Relaxed structures from a DFT study of these cases:
- Si on Al's site with added H near the interface of amorphous Al2O3 on amorphous InGaZnO4
- Si on Al's site near the interface of amorphous Al2O3 on amorphous InGaZnO4

They can include metastable forms and reference structures, such as a clean host or a free molecule. Learned potentials proposed many of the starting structures, and made any amorphous part.

A periodic cell (Al51Ga20HIn20O158SiZn20), relaxed in HSE06:
271
Lattice="11 0 0 0 11 0 0 0 25.6374" pbc="T T T"
O 7.581 9.466 0.21
O 0.263 9.903 0.224
Ga 8.305 3.753 0.306
In 2.589 3.947 0.489
Zn 6.906 0.224 0.649
O 5.7 7.198 0.636
Zn 3.536 0.543 0.653
In 9.407 9.069 1.047
Ga 5.687 5.312 1.065
O 8.982 5.326 1.083
In 3.575 7.52 1.053
O 1.389 7.706 1.103
O 5.838 3.218 1.166
In 10.956 6.129 1.15
O 3.836 5.399 1.273
O 3.051 2.202 1.634
O 9.079 2.68 1.614
Zn 10.99 2.874 1.616
O 3.335 9.808 1.572
O 0.383 0.943 1.721
Zn 1.456 9.637 1.82
O 0.919 4.462 2.185
O 5.806 0.281 2.314
O 9.657 7.528 2.516
O 8.808 10.55 2.49
Ga 5.813 2.101 2.563
O 6.371 5.562 2.855
Zn 8.438 5.793 2.94
Ga 10.372 0.28 3.092
O 4.282 7.699 3.067
Ga 2.844 2.01 3.435
Zn 8.854 2.847 3.524
O 0.413 9.712 3.494
In 4.265 9.873 3.457
O 1.061 6.703 3.7
O 7.164 2.038 3.814
O 4.601 2.652 3.878
Zn 4.997 4.662 3.984
Ga 1.349 4.859 3.97
Ga 10.745 7.964 3.951
O 2.895 0.333 4.124
In 7.38 10.899 4.134
O 9.294 4.54 4.269
Zn 2.878 7.105 4.263
In 6 7.321 4.286
O 1.642 2.993 4.373
O 6.023 9.379 4.395
O 10.113 1.442 4.494
O 3.21 5.169 4.564
O 7.878 6.888 5.002
Zn 1.605 10.168 5.05
O 2.961 8.813 5.134
Ga 5.695 2.392 5.511
O 6.168 4.192 5.53
O 8.733 10.068 5.521
Zn 0.128 2.948 5.69
O 10.606 8.101 5.742
O 6.565 0.865 5.942
O 0.853 4.907 5.889
In 8.236 4.993 5.963
O 5.048 6.835 6.127
In 2.783 4.031 6.38
In 9.758 0.535 6.51
O 4.13 2.317 6.588
In 8.629 8.214 6.56
Zn 0.266 6.538 6.728
O 0.804 10.723 6.742
In 3.853 8.289 6.941
Zn 2.735 0.939 7.129
O 9.725 2.598 7.051
O 1.486 2.536 7.207
O 4.146 10.389 7.297
Zn 5.63 5.398 7.395
O 9.376 6.307 7.371
O 1.702 7.694 7.638
In 6.378 10.814 7.678
O 7.427 4.433 7.798
O 7.053 8.805 7.813
O 3.987 4.491 8.003
Ga 0.801 9.311 7.96
O 8.439 0.418 8.181
In 8.087 2.558 8.537
Ga 4.417 2.717 8.563
O 6.082 1.885 8.666
O 10.139 9.077 8.748
In 0.233 3.026 8.838
Zn 8.55 5.527 9.028
O 4.19 8.319 9.029
O 3.337 1.169 9.12
Ga 3.884 10.217 9.186
O 5.923 6.11 9.291
O 1.982 9.776 9.361
O 10.961 1.103 9.579
Zn 2.241 7.59 9.602
O 9.425 3.799 9.662
In 6.288 8.139 9.655
O 5.699 10.371 9.782
O 1.636 3.921 10.046
In 9.374 10.921 10.033
Zn 1.67 0.514 10.15
O 8.332 7.063 10.264
Ga 9.987 7.931 10.258
O 4.507 3.441 10.375
Ga 4.707 5.295 10.387
O 0.492 6.95 10.484
Zn 6.138 1.217 10.566
O 8.086 1.502 10.615
O 3.219 6.418 10.772
Ga 2.854 3.036 11.185
O 9.749 9.4 11.417
O 2.156 1.438 11.72
In 1.187 5.337 11.677
In 9.168 2.848 11.782
O 3.33 9.336 11.864
Zn 7.55 6.272 12.005
Ga 4.197 7.509 11.996
O 5.846 8.492 11.962
O 5.438 5.933 12.051
O 5.208 1.192 12.227
O 10.903 3.736 12.316
Zn 4.929 10.318 12.429
O 2.84 4.254 12.526
O 8.087 4.516 12.461
O 10.111 1.072 12.831
Ga 0.936 1.271 13.069
O 8.25 7.809 13.214
Ga 9.756 8.981 13.244
Zn 4.352 4.886 13.447
Ga 2.243 9.065 13.356
O 3.237 7.342 13.532
O 0.483 8.256 13.551
Ga 5.895 1.994 13.691
O 7.741 2.134 13.767
O 0.689 5.597 13.762
Ga 6.631 8.434 13.768
O 1.538 10.742 13.894
O 5.838 3.793 14.036
Al 0.052 3.994 14.103
Al 7.708 4.002 14.104
O 6.228 10.187 14.082
O 0.996 2.516 14.366
H 9.422 6.052 14.459
In 9.299 1.073 14.828
Al 0.629 6.974 14.791
O 9.487 9.9 14.807
O 9.422 3.654 14.852
O 3.143 9.247 15.106
O 7.401 5.498 15.166
O 5.705 7.57 15.218
O 4.097 5.679 15.348
Al 3.653 7.512 15.338
O 5.279 1.418 15.383
Al 1.985 10.471 15.614
Al 6.186 10.925 15.683
Si 8.86 6.405 15.775
O 2.011 6.799 15.821
O 3.058 3.403 15.86
Al 5.763 5.658 15.884
O 10.391 7.272 16.032
Al 1.41 2.522 16.11
O 0.646 4.266 16.118
Al 2.45 5.053 16.097
O 7.803 0.371 16.242
O 8.196 7.938 16.226
O 2.273 1.006 16.329
Al 9.906 8.975 16.339
Al 4.581 2.742 16.418
O 0.575 9.705 16.387
O 10.556 1.868 16.535
Al 9.828 3.578 16.669
O 5.72 4.06 16.796
O 5.603 9.695 16.783
Al 6.535 8.108 16.898
O 8.96 5.252 17.037
O 8.093 2.888 17.243
O 3.964 7.676 17.301
O 6.509 6.325 17.454
Al 7.283 4.427 17.556
Al 7.884 1.227 17.781
Al 4.256 9.307 17.841
O 2.817 10.201 17.759
O 4.299 1.938 17.948
O 2.519 5.217 17.871
O 1.544 2.588 18.08
Al 1.1 9.62 18.064
Al 2.663 1.072 18.162
Al 2.721 6.892 18.318
O 10.103 9.116 18.369
O 10.305 3.552 18.492
O 6.486 0.555 18.641
Al 10.882 1.805 18.602
Al 1.155 4.314 18.64
O 1.361 7.981 18.579
O 9.31 0.85 18.747
O 6.81 8.494 18.666
O 0.86 0.203 18.823
O 0.129 5.753 18.916
Al 7.218 6.776 19.141
Al 10.692 7.442 19.233
O 7.529 4.763 19.295
Al 9.47 5.058 19.259
O 8.959 6.842 19.335
Al 5.128 1.522 19.48
O 4.599 9.344 19.625
Al 9.488 10.318 19.591
Al 6.41 9.965 19.763
O 3.344 0.906 19.911
O 3.468 6.751 19.931
O 1.88 4.247 20.345
O 0.445 1.921 20.43
O 5.971 6.385 20.357
O 6.01 2.817 20.451
O 8.018 10.181 20.479
Al 0.983 0.206 20.692
Al 4.863 7.764 20.732
Al 6.167 4.628 20.789
O 2.086 9.765 20.829
O 5.587 0.36 20.874
Al 3.775 10.473 20.934
O 9.783 4.705 20.963
Al 2.956 5.482 21.04
O 0.106 7.498 20.97
O 10.466 10.331 21.019
O 6.23 8.78 21.43
Al 1.295 3.002 21.465
O 4.378 4.574 21.633
Al 1.667 8.181 21.742
Al 6.61 1.669 21.813
Al 0.063 5.801 21.796
O 3.631 8.253 21.99
O 1.827 6.3 22.127
Al 7.605 9.629 22.107
O 8.269 2.351 22.25
O 7.197 4.857 22.304
Al 8.882 4.204 22.407
O 0.989 0.462 22.503
O 2.685 2.451 22.495
O 0.451 3.982 22.637
O 3.868 10.935 22.742
Al 10.609 10.231 22.829
Al 4.14 3.361 22.905
O 7.001 0.108 22.991
O 9.066 9.081 22.962
O 5.608 2.392 23.118
O 9.797 5.954 23.078
Al 2.458 0.844 23.282
O 0.767 8.856 23.253
O 5.041 6.461 23.596
Al 4.151 7.924 23.62
Al 6.584 5.763 23.709
Al 9.285 7.472 23.748
Al 5.355 10.844 23.711
Al 8.704 1.722 23.863
O 9.995 0.525 24.155
O 9.318 3.548 24.2
O 7.589 7.168 24.18
O 5.37 9.138 24.227
Al 0.109 3.919 24.324
O 4.062 3.474 24.672
O 2.832 8.056 24.749
O 2.132 0.523 24.941
Al 5.715 2.645 25.014
Al 1.041 8.396 24.994
O 6.696 4.617 25.102
O 5.193 0.811 25.206
O 7.504 1.958 25.169
O 1.004 5.117 25.224
O 10.268 7.663 25.214
Al 6.558 8.222 25.176
O 0.565 2.554 25.329
Al 0.427 0.729 25.482

A periodic cell (Al51Ga20HIn20O158SiZn20, charge +1, net moment 1 μB), relaxed in HSE06:
271
Lattice="11 0 0 0 11 0 0 0 25.6374" pbc="T T T"
O 7.572 9.468 0.224
O 0.25 9.902 0.234
Ga 8.29 3.751 0.316
In 2.579 3.952 0.504
O 5.676 7.193 0.621
Zn 6.907 0.227 0.676
Zn 3.524 0.549 0.667
Ga 5.677 5.313 1.071
O 8.97 5.327 1.08
In 3.562 7.523 1.07
O 1.381 7.709 1.116
In 9.397 9.072 1.06
O 5.836 3.224 1.174
In 10.945 6.13 1.158
O 3.827 5.4 1.292
O 3.048 2.208 1.647
O 9.071 2.683 1.623
Zn 10.984 2.881 1.629
O 3.323 9.819 1.592
O 0.375 0.948 1.731
Zn 1.445 9.644 1.831
O 0.909 4.473 2.197
O 5.805 0.294 2.34
O 9.65 7.532 2.526
O 8.788 10.566 2.49
Ga 5.798 2.116 2.575
O 6.367 5.579 2.856
Zn 8.429 5.803 2.933
Ga 10.354 0.29 3.094
O 4.276 7.711 3.077
Ga 2.837 2.026 3.449
Zn 8.845 2.864 3.53
O 0.398 9.725 3.502
In 4.249 9.889 3.475
O 1.057 6.719 3.723
O 7.148 2.069 3.831
O 4.593 2.677 3.89
Zn 4.984 4.687 3.979
Ga 1.345 4.877 3.982
Ga 10.736 7.976 3.96
In 7.359 10.918 4.138
O 2.892 0.359 4.156
O 9.293 4.559 4.268
Zn 2.872 7.126 4.283
In 5.995 7.342 4.287
O 1.636 3.015 4.379
O 6.002 9.4 4.426
O 10.105 1.459 4.493
O 3.206 5.191 4.583
O 7.873 6.916 5.004
O 2.957 8.841 5.143
Zn 1.588 10.186 5.056
Ga 5.712 2.427 5.508
O 6.161 4.236 5.534
O 8.725 10.081 5.506
Zn 0.137 2.959 5.69
O 10.602 8.127 5.753
O 0.855 4.922 5.912
O 6.584 0.905 5.964
In 8.234 5.025 5.955
O 5.049 6.865 6.135
In 2.792 4.064 6.399
In 9.751 0.546 6.487
O 4.154 2.358 6.607
In 8.617 8.239 6.553
Zn 0.265 6.563 6.727
O 0.793 10.746 6.752
In 3.87 8.33 6.941
Zn 2.763 0.966 7.118
O 9.755 2.601 7.064
O 1.509 2.544 7.205
O 4.154 10.427 7.315
Zn 5.634 5.413 7.377
O 9.369 6.337 7.371
O 1.717 7.725 7.631
In 6.373 10.858 7.697
O 7.436 4.439 7.789
O 7.054 8.854 7.82
O 3.993 4.526 8.038
Ga 0.81 9.334 7.961
O 8.449 0.439 8.174
In 8.098 2.57 8.521
Ga 4.426 2.741 8.572
O 6.093 1.911 8.691
In 0.247 3.029 8.817
O 10.151 9.105 8.762
Zn 8.546 5.543 9.011
O 4.2 8.357 9.04
O 3.336 1.205 9.141
Ga 3.887 10.257 9.205
O 5.936 6.138 9.274
O 1.987 9.806 9.373
O 9.439 3.815 9.65
Zn 2.267 7.612 9.577
In 6.297 8.17 9.645
O 10.942 1.161 9.687
O 5.687 10.422 9.829
O 1.665 3.906 10.037
In 9.375 10.904 10.005
Zn 1.665 0.541 10.162
O 8.321 7.096 10.233
Ga 9.999 7.926 10.248
Ga 4.704 5.314 10.341
O 4.526 3.457 10.392
O 0.523 6.96 10.429
Zn 6.139 1.28 10.601
O 8.097 1.489 10.629
O 3.232 6.443 10.771
Ga 2.876 3.022 11.194
O 9.746 9.391 11.416
In 1.207 5.336 11.61
In 9.236 2.834 11.703
O 2.193 1.421 11.755
Zn 7.545 6.284 11.949
O 3.387 9.38 11.906
O 5.459 5.948 12.022
Ga 4.224 7.552 11.976
O 5.884 8.51 11.953
H 9.803 5.993 12.104
O 5.277 1.313 12.316
O 10.962 3.685 12.282
O 8.14 4.517 12.401
O 2.843 4.254 12.53
Zn 4.974 10.405 12.45
O 10.127 1.083 12.887
Ga 0.964 1.26 13.099
Ga 9.769 8.943 13.221
O 8.276 7.763 13.261
Zn 4.32 4.994 13.406
Ga 2.28 9.087 13.367
O 3.274 7.318 13.524
O 0.523 8.265 13.52
O 0.67 5.583 13.703
Ga 6.647 8.432 13.743
Ga 5.943 2.159 13.773
O 7.783 2.235 13.861
O 1.545 10.733 13.945
Al 0.103 3.973 14.051
Al 7.868 4.074 14.074
O 6.235 10.18 14.085
O 5.955 4.034 14.164
O 1.047 2.532 14.377
Al 0.665 6.953 14.703
In 9.297 1.019 14.84
O 9.464 9.852 14.791
O 9.504 3.849 14.867
O 7.639 5.664 15.069
O 3.152 9.209 15.119
O 5.749 7.521 15.192
Al 3.663 7.477 15.342
O 5.301 1.457 15.392
O 4.105 5.664 15.37
Al 5.837 5.496 15.698
O 10.165 7.115 15.672
Al 1.988 10.416 15.666
Al 6.172 10.92 15.681
O 1.982 6.775 15.808
O 3.07 3.383 15.896
Al 1.413 2.507 16.129
Al 2.462 5.035 16.134
Si 8.691 6.456 16.076
O 7.794 0.346 16.242
O 0.685 4.254 16.2
Al 9.868 8.94 16.296
O 2.241 0.973 16.353
O 8.189 8.006 16.449
O 0.559 9.565 16.375
O 10.531 1.865 16.479
Al 4.564 2.707 16.476
Al 9.858 3.574 16.679
O 5.748 4.01 16.785
O 5.563 9.689 16.774
Al 6.412 8.059 16.921
O 8.946 5.227 17.149
O 8.101 2.865 17.252
O 4 7.652 17.313
O 6.597 6.246 17.37
Al 7.242 4.351 17.652
O 2.769 10.148 17.727
Al 7.876 1.196 17.788
O 2.541 5.21 17.901
Al 4.234 9.302 17.862
O 4.273 1.893 17.981
O 1.525 2.556 18.1
Al 1.056 9.564 18.082
Al 2.624 1.03 18.191
Al 2.753 6.875 18.358
O 10.119 9.066 18.381
O 10.292 3.518 18.51
O 6.474 0.527 18.644
Al 1.146 4.303 18.627
O 1.364 7.932 18.595
O 9.311 0.812 18.739
Al 10.873 1.787 18.657
O 6.694 8.419 18.685
O 0.844 0.17 18.823
O 0.095 5.732 18.882
Al 7.197 6.74 19.167
Al 9.459 5.029 19.29
Al 10.69 7.406 19.279
O 7.511 4.729 19.351
O 8.937 6.823 19.355
Al 5.106 1.476 19.512
O 4.559 9.33 19.639
Al 9.48 10.282 19.597
Al 6.377 9.928 19.784
O 3.313 0.849 19.931
O 3.464 6.734 19.971
O 0.435 1.894 20.449
O 1.849 4.245 20.351
O 5.943 6.343 20.361
O 5.987 2.786 20.462
O 8.002 10.119 20.46
Al 0.972 0.176 20.71
Al 6.131 4.596 20.833
Al 4.856 7.737 20.759
O 2.046 9.723 20.83
O 5.578 0.325 20.886
O 9.782 4.684 20.987
O 0.101 7.453 20.999
O 10.446 10.315 21.029
Al 3.74 10.413 20.973
Al 2.941 5.458 21.067
O 6.221 8.752 21.43
Al 1.282 2.99 21.477
O 4.358 4.539 21.646
Al 6.599 1.644 21.829
Al 0.067 5.767 21.847
Al 1.653 8.16 21.773
O 3.625 8.286 21.999
Al 7.595 9.606 22.112
O 1.834 6.29 22.162
O 8.253 2.339 22.259
O 7.177 4.844 22.323
Al 8.859 4.193 22.426
O 0.981 0.435 22.512
O 2.668 2.433 22.5
O 0.462 3.982 22.655
Al 10.593 10.218 22.847
O 3.853 10.927 22.761
Al 4.122 3.334 22.925
O 6.991 0.089 22.989
O 9.055 9.066 22.969
O 5.591 2.365 23.129
O 9.781 5.936 23.102
Al 2.442 0.831 23.299
O 0.751 8.841 23.267
O 5.025 6.463 23.553
Al 4.142 7.929 23.632
Al 6.564 5.766 23.72
Al 5.346 10.846 23.728
Al 9.273 7.46 23.767
Al 8.698 1.718 23.875
O 9.985 0.517 24.161
O 9.309 3.538 24.203
O 7.573 7.168 24.187
O 5.365 9.138 24.232
Al 0.098 3.916 24.341
O 4.051 3.464 24.686
O 2.824 8.057 24.76
O 2.119 0.521 24.956
Al 5.706 2.638 25.029
Al 1.031 8.394 25.011
O 6.679 4.617 25.106
O 5.188 0.806 25.227
O 7.496 1.956 25.178
O 0.995 5.117 25.233
O 10.257 7.661 25.228
Al 6.551 8.228 25.187
O 0.552 2.551 25.341
Al 0.415 0.728 25.497

A periodic cell (Al51Ga20In20O158SiZn20, charge +1), relaxed in r2SCAN:
270
Lattice="11 0 0 0 11 0 0 0 25.6374" pbc="T T T"
O 7.567 9.491 0.218
O 0.265 9.922 0.246
Ga 8.285 3.763 0.32
In 2.564 3.953 0.508
O 5.686 7.195 0.646
Zn 6.935 0.259 0.684
Zn 3.528 0.545 0.668
Ga 5.681 5.31 1.076
O 8.957 5.341 1.095
In 3.56 7.521 1.084
O 1.377 7.728 1.136
In 9.4 9.093 1.058
O 5.84 3.233 1.171
In 10.941 6.149 1.175
O 3.829 5.392 1.32
O 3.073 2.201 1.648
O 9.073 2.672 1.609
Zn 10.98 2.897 1.648
O 3.328 9.826 1.599
O 0.397 0.973 1.743
Zn 1.451 9.649 1.852
O 0.921 4.479 2.192
O 5.817 0.295 2.354
O 9.641 7.552 2.54
O 8.783 10.61 2.459
Ga 5.783 2.127 2.573
O 6.38 5.566 2.861
Zn 8.436 5.828 2.955
Ga 10.358 0.306 3.091
O 4.274 7.709 3.093
Ga 2.833 2.027 3.447
Zn 8.845 2.889 3.511
O 0.394 9.738 3.513
In 4.249 9.889 3.498
O 1.04 6.722 3.728
O 7.146 2.108 3.826
O 4.585 2.692 3.895
Zn 4.973 4.705 3.968
Ga 1.325 4.879 3.989
Ga 10.724 7.991 3.985
In 7.358 10.927 4.119
O 2.892 0.37 4.189
O 9.356 4.563 4.253
Zn 2.861 7.129 4.292
In 6.015 7.334 4.283
O 1.623 3.014 4.37
O 10.096 1.477 4.487
O 6.004 9.399 4.469
O 3.197 5.197 4.58
O 7.917 6.907 4.978
Zn 1.584 10.192 5.069
O 2.947 8.842 5.15
Ga 5.734 2.441 5.494
O 6.168 4.256 5.528
O 8.751 10.055 5.453
Zn 0.143 2.947 5.676
O 10.644 8.14 5.789
O 6.608 0.913 5.949
O 0.853 4.913 5.93
In 8.28 5.009 5.952
O 5.048 6.839 6.121
In 2.807 4.074 6.406
In 9.754 0.536 6.457
O 4.167 2.363 6.599
In 8.642 8.238 6.572
Zn 0.275 6.547 6.752
O 0.793 10.747 6.762
In 3.877 8.305 6.952
Zn 2.774 0.94 7.1
O 9.767 2.612 7.053
O 1.53 2.526 7.194
Zn 5.665 5.399 7.34
O 4.145 10.412 7.324
O 9.379 6.321 7.373
O 1.729 7.693 7.633
In 6.356 10.837 7.671
O 7.449 4.428 7.783
O 7.041 8.831 7.795
Ga 0.789 9.296 7.938
O 8.454 0.418 8.138
O 4.017 4.534 8.073
In 8.106 2.561 8.491
O 6.098 1.894 8.649
Ga 4.431 2.718 8.555
O 10.132 9.057 8.75
In 0.257 3.038 8.793
Zn 8.507 5.579 9.023
O 3.342 1.188 9.132
O 4.211 8.326 9.06
O 5.988 6.128 9.223
Ga 3.884 10.22 9.238
O 1.964 9.783 9.357
O 9.454 3.853 9.635
Zn 2.254 7.609 9.584
O 10.941 1.191 9.716
In 6.353 8.161 9.664
O 5.706 10.416 9.81
In 9.385 10.883 9.965
Zn 1.67 0.535 10.121
O 1.688 3.87 10.052
Ga 4.719 5.289 10.245
O 8.351 7.103 10.272
Ga 10.021 7.939 10.341
O 4.571 3.423 10.386
O 0.514 6.916 10.422
Zn 6.132 1.284 10.55
O 8.092 1.492 10.577
O 3.219 6.384 10.731
Ga 2.939 2.987 11.197
O 9.863 9.456 11.425
In 9.17 2.9 11.611
In 1.277 5.312 11.571
O 2.255 1.377 11.73
O 3.435 9.373 11.765
O 5.452 5.904 11.95
Ga 4.29 7.502 11.897
O 5.929 8.501 11.888
Zn 7.554 6.299 12.027
O 5.248 1.238 12.236
O 0.01 3.314 12.337
Zn 5.077 10.327 12.326
O 8.178 4.527 12.4
O 2.831 4.198 12.573
O 10.141 0.734 12.897
Ga 0.885 1.449 12.93
Ga 10.466 9.818 13.192
Ga 2.393 9.083 13.263
Zn 4.384 4.929 13.371
O 8.194 7.52 13.376
O 0.647 8.312 13.373
O 0.432 5.56 13.5
O 3.362 7.352 13.458
Ga 5.938 2.053 13.691
Ga 6.725 8.415 13.744
O 7.802 2.158 13.764
O 1.362 10.696 13.785
O 5.922 3.881 14.019
Al 7.786 4.026 14.036
Al 0.065 3.939 14.091
O 6.225 10.148 14.067
O 0.97 2.446 14.411
Al 0.597 6.955 14.496
O 9.505 9.902 14.783
In 9.258 1.06 14.896
O 9.43 3.782 14.851
O 3.14 9.274 15.041
O 7.527 5.582 15.094
O 4.09 5.673 15.325
Al 3.64 7.505 15.29
O 5.713 7.552 15.261
O 5.281 1.441 15.35
Al 1.905 10.438 15.526
O 1.932 6.754 15.592
O 10.17 7.106 15.563
Al 6.135 10.907 15.657
Al 5.781 5.663 15.814
O 3.045 3.389 15.855
Si 8.687 6.455 15.922
O 0.644 4.274 16.03
Al 1.41 2.507 16.121
Al 2.431 5.056 16.051
Al 9.875 8.912 16.222
O 7.748 0.345 16.251
O 2.206 0.947 16.302
O 0.571 9.543 16.328
Al 4.569 2.738 16.411
O 8.197 7.992 16.394
O 10.509 1.885 16.531
Al 9.813 3.603 16.666
O 5.729 4.063 16.739
O 5.539 9.704 16.788
Al 6.46 8.124 16.925
O 8.93 5.274 17.081
O 8.072 2.882 17.236
O 3.888 7.671 17.269
O 6.535 6.302 17.427
Al 7.233 4.391 17.613
Al 7.842 1.213 17.788
O 2.467 5.242 17.824
O 2.767 10.18 17.77
O 4.267 1.921 17.93
Al 4.203 9.298 17.857
Al 1.052 9.59 18.044
O 1.52 2.586 18.053
Al 2.624 1.036 18.151
Al 2.711 6.883 18.359
O 10.106 9.088 18.36
O 10.287 3.559 18.482
O 6.447 0.547 18.646
Al 10.846 1.803 18.609
O 1.34 7.957 18.582
O 9.277 0.84 18.742
Al 1.143 4.318 18.654
O 6.74 8.476 18.685
O 0.819 0.195 18.793
O 0.097 5.755 18.907
Al 7.194 6.777 19.168
O 7.515 4.747 19.325
Al 9.45 5.054 19.296
Al 10.677 7.441 19.277
O 8.933 6.846 19.369
Al 5.087 1.514 19.485
O 4.558 9.328 19.637
Al 9.462 10.299 19.584
Al 6.369 9.96 19.781
O 3.302 0.896 19.907
O 3.452 6.731 19.953
O 1.869 4.245 20.344
O 0.425 1.925 20.414
O 5.983 2.807 20.448
O 5.94 6.369 20.359
O 7.99 10.159 20.474
Al 0.962 0.202 20.682
Al 6.132 4.616 20.817
Al 4.842 7.755 20.761
O 2.054 9.756 20.828
O 5.55 0.348 20.877
O 9.78 4.693 20.987
O 0.095 7.485 21.002
O 10.443 10.329 21.014
Al 3.743 10.463 20.952
Al 2.939 5.471 21.075
O 6.21 8.765 21.443
Al 1.278 2.992 21.474
O 4.363 4.562 21.643
Al 6.588 1.654 21.824
Al 0.057 5.791 21.848
Al 1.654 8.186 21.773
O 3.607 8.262 22.006
Al 7.589 9.617 22.118
O 1.821 6.297 22.162
O 8.251 2.344 22.257
O 7.178 4.859 22.311
Al 8.855 4.194 22.423
O 0.973 0.477 22.493
O 2.676 2.447 22.491
O 0.46 3.988 22.653
Al 10.594 10.241 22.836
O 3.849 10.93 22.759
Al 4.121 3.358 22.926
O 6.973 0.098 22.991
O 9.057 9.083 22.971
O 5.594 2.393 23.125
O 9.777 5.949 23.107
Al 2.441 0.845 23.291
O 0.76 8.875 23.27
O 5.012 6.448 23.576
Al 4.132 7.918 23.639
Al 6.565 5.772 23.716
Al 5.335 10.836 23.742
Al 9.266 7.476 23.77
Al 8.7 1.726 23.877
O 9.994 0.532 24.17
O 9.309 3.546 24.207
O 7.566 7.181 24.191
O 5.349 9.13 24.246
Al 0.098 3.94 24.343
O 4.045 3.477 24.69
O 2.815 8.056 24.768
O 2.125 0.532 24.953
Al 5.702 2.647 25.024
Al 1.032 8.41 25.015
O 6.685 4.618 25.097
O 5.185 0.814 25.232
O 7.493 1.958 25.179
O 0.988 5.157 25.226
O 10.258 7.678 25.23
Al 6.547 8.237 25.203
O 0.573 2.579 25.352
Al 0.426 0.748 25.506
